Q: What does HSE06 with spin-orbit coupling give for ZnAlAsTe (space group #31)?
A: The band gap with spin-orbit coupling in HSE06 is 2.03 eV, the split-off energy of the valence edge in HSE06 is 0.665 eV, the spin splitting at the valence edge in HSE06 is 0.000 meV, the linear coefficient of the valence edge's spin splitting in HSE06 is 0.16 eV Å, the share of Rashba's pattern in the valence edge's spins in HSE06 is 51 % and the share of the valence edge's spins on one axis in HSE06 is 100 %.

Q: What does r2SCAN give for MnCoNiSi (space group #216)?
A: The bulk modulus is 193 GPa.

Task: estimate the Boltzmann equation in r2SCAN+rVV10 result for KVO3 (space group #57) (temperature: 300).
Answer: mean lattice thermal conductivity in r2SCAN with dispersion forces at 300 K 1.51 W/(m K), lattice thermal conductivity in its worst direction at 300 K by the Boltzmann equation in r2SCAN 0.92 W/(m K), ratio of the best direction's lattice thermal conductivity to the worst's at 300 K by the Boltzmann equation in r2SCAN 2.32, mean width of the phonons, as a share of their frequency, at 300 K by the Boltzmann equation in r2SCAN 6.76 % and share of the lattice thermal conductivity that is tunnelling between modes at 300 K by the Boltzmann equation in r2SCAN 24.65 %

Task: estimate the r2SCAN+U result for tetragonal Ba2YCu3O6.
Answer: computed least direct gap 1.49 eV and computed band gap with spin-orbit coupling 0.85 eV
Experimentally, it has an optical gap of 1.5 eV (single crystal, 300 K, approximate absorption edge, reflectance-derived optical conductivity).

Task: estimate the G₀W₀@r2SCAN result for TiTaC2 (space group #166).
Answer: lifetime of electrons at 2 eV by G0W0 8.0 fs, inelastic mean free path of electrons at 2 eV by G0W0 3.9 nm, inelastic mean free path of electrons at 5 eV by G0W0 0.8 nm, lifetime of holes at 2 eV by G0W0 14.5 fs and inelastic mean free path of holes at 2 eV by G0W0 10.5 nm

Task: estimate the r2SCAN result for PtC (space group Fm-3m).
Answer: energy of formation 1.5 eV per atom

Q: What does r2SCAN+rVV10 give for Be5PoTe4 (space group #82)?
A: The density is 5.55 g/cm³, the energy above competing phases is 2 meV/atom and the cohesive energy is 3.58 eV/atom.

Q: What does r2SCAN+rVV10 give for Ba2Se3 (space group #109)?
A: The bulk modulus is 35 GPa.

Task: estimate the B3LYP result for LiMg2BTe4 (space group I-42m).
Answer: computed least direct gap 3.46 eV, computed band gap with spin-orbit coupling 3.02 eV, density 4.01 g/cm³ and energy above competing phases 129 meV/atom

Q: What does r2SCAN give for Hf2NbC3 (space group #164)?
A: The volume is 12 Å³ per atom.

Q: What does r2SCAN+U give for Ba2CuWO6 (space group #36)?
A: The density is 7.29 g/cm³.

Q: What does derived from AMSET without the carriers' screening of phonons (r2SCAN's bands fitted to HSE06's, with spin-orbit coupling), and from the phonons' Boltzmann equation (r2SCAN+rVV10) give for BiGaGe2Te6 (space group #146) (temperature: 300)?
A: The peak figure of merit with holes at 600 K for the lattice scaled from 300 K is 0.99.

Q: What does PBEsol give for ScZrN2 (space group R-3m)?
A: The volume is 11 Å³ per atom.

Task: estimate the r2SCAN result for a (11-21)-oriented Ba3AgHgSb3 surface (space group #174) (remark: may be polar).
Answer: surface energy 0.6 J/m²

Q: What does HSE06 give for Cs2BaCdBi2 (space group #26) (remark: without spin-orbit coupling)?
A: The computed band gap is 0.4 eV.

Q: What does PBEsol with the coupling to phonons give for HfTaNb2C2N2 (space group #139)?
A: The Sommerfeld coefficient γ is 15.36 mJ/(mol K²).